HgPt2I6 in P-1 by r2SCAN+rVV10 -> E_f -0.19 eV/atom
SrAgP in P63/mmc by DD-r2SCANH with spin-orbit coupling -> DD-r2SCANH minimum direct gap minus fundamental gap 0.00 eV
BaCaCu in R-3m by DFT (r2SCAN) -> average volume per atom 37.8 Å3/atom
Mn2Rh4Se3S5 in Cm by DFT (r2SCAN) -> average volume per atom 18.9 Å3/atom
Ruddlesden-Popper Sr3Fe2O6 in I4/mmm by r2SCAN+U+rVV10 -> magnetic moment 0.00 μB/atom
P2NCl7 in R-3 by r2SCAN+D4 -> average volume per atom 25.9 Å3/atom
Cu3Ti2O6 in C2/m by DFT (r2SCAN) (remark: the magnetic order is undecided) -> site magnetic moment (max.) 0.65 μB, μ0M 0.00 T, E(lowest non-FM order) − E(FM) -0.5 meV per magnetic atom
TlCuHg2Te4 in I-42m by DFT (r2SCAN) -> E_f -0.18 eV/atom